isolated slab with 6 metal-atom layers built from bulk P42/nmc Hf0.5Zr0.5O2 in the (110) orientation, indexed on a 3.6 × 3.6 × 5.2 Å cell, Hf and Zr in alternate planes, at +1.5% biaxial strain, bare, held to its symmetry
functional: HSE06 on r2SCAN+rVV10 geometries
remark: not checked against measurements
energy of the equally strained crystal that it was cut from relative to the bulk monoclinic (P21/c) phase without strain: 145.0 meV per cation

isolated slab with 8 metal-atom layers built from bulk P42/nmc HfO2 in the (100) orientation, indexed on a 3.6 × 3.6 × 5.2 Å cell, at +1.5% biaxial strain, bare
functional: LDA on r2SCAN+rVV10 geometries
remark: not checked against measurements
energy of the equally strained crystal that it was cut from relative to the bulk monoclinic (P21/c) phase without strain: 147.9 meV per cation